First-principles data

| crystal | symmetry | theory | E_form [eV per atom] | measured |
|---|---|---|---|---|
| Lu₆CoV₅O₂₄ | I4̄, #82 | r2SCAN+U | -2.94 | - |
| TiSnMoO₇ | P2₁/c, #14 | r2SCAN+rVV10 | -2.40 | - |
| SbSiTe₃ | R3̄, #148 | r2SCAN+D4 | -0.14 | - |
| Sc₂Os | Pnma, #62 | r2SCAN | -0.34 | - |
| IrPd₄Pt₁₉Cu₈ | Cmmm, #65 | r2SCAN | -0.12 | - |
| CaTh(PO₄)₂ | Pnma, #62 | r2SCAN | -3.20 | - |
| kotulskite (PdTe) | P6₃/mmc, #194 | r2SCAN+rVV10 | -0.35 | formation enthalpy -39 kJ/mol, or -0.2 eV/atom (298 K) |
| Ga₂Si₂O₅ | Fm3̄m, #225 | HSE06 | -2.15 | - |
| Eu2HfN3 | P-3m1 | r2SCAN | -1.54 | - |
| CsNi₃Sc₁₂Ge₃Te₁₂ | P6̄2m, #189 | r2SCAN | -1.26 | - |
| V₄GaSiC₂ | P6̄m2, #187 | r2SCAN | -0.58 | - |
| AlSi₂₉C₂₉N | Cm, #8 | r2SCAN | -0.33 | - |